Simulation summary

We ran r²SCAN shifted to the HSE06 gap on PdCdCuO4 [Imma] and found that its RI at 589 nm (along a) is 2.67, its refractive index n along [010] at λ = 589 nm is 2.79 and its refractive index n in the crystallographic c direction at λ = 589 nm is 2.73. We ran r²SCAN shifted to the HSE06 gap on Al2AuCuSe4 [I-42m] and found that its ordinary-ray index of refraction at a wavelength of 589 nm is 2.77 and its refractive index n in the crystallographic c direction at λ = 589 nm is 3.02. We ran r²SCAN+rVV10 shifted to the HSE06 gap on C6H4Cl3N [P21] and found that its refractive index n along [010] at λ = 589 nm is 1.66, its refractive index at 589 nm for light polarized at 5° to a is 2.00 and its refractive index at 589 nm for light polarized nearly perpendicular to the ab plane is 2.02. When Fe2CuKCl8 [P-3] is calculated with r²SCAN+U+rVV10 shifted to the HSE06 gap, the ordinary-ray index of refraction at a wavelength of 589 nm is 3.47 and the refractive index n in the crystallographic c direction at λ = 589 nm is 2.75.